Calculated properties

formula	case	theory	remark	QTAIM charge of the reacting C atom at the transition state [e]	QTAIM charge of the reacting H atom at the transition state [e]
bare Ru(0001) surface	reaction NiCp2 → C10H9Ni* + H* (by C-H scission; NiCp2 = bis(cyclopentadienyl)nickel), lateral cell area: 1.01 nm²	r2SCAN+rVV10	crowded by its periodic images	-0.26	-0.04